Calculated properties

With revTPSS, we obtain for Ca4Bi2O (space group I4/mmm) a m_e* of 0.20 m_0. Calculations on Ag2AlInO4 (space group P-31m) with DFT-PBEsol yield a m_e* of 0.38 m_0. Calculations on ordered CuBr0.25Cl0.75 (space group P-43m) with DFT-r2SCAN yield a m_e* of 0.25 m_0. Calculations on InAl2GaO6 (space group R3) with DFT-PBE yield a m_e* of 0.30 m_0. Calculations on Ga3Al3Sb2P4 (space group Cm) with DFT-PBEsol yield a m_e* of 0.38 m_0. Calculations on CdMg2ZnS2Se2 (space group Cmm2) with DFT-PBEsol yield a m_e* of 0.17 m_0. With DFT-PBE, we obtain for Na2H8AsPO10 (space group Pm) a m_e* of 0.69 m_0. With GLLB-SC, we obtain for CaCdF4 (space group Pmmn) a m_e* of 0.69 m_0.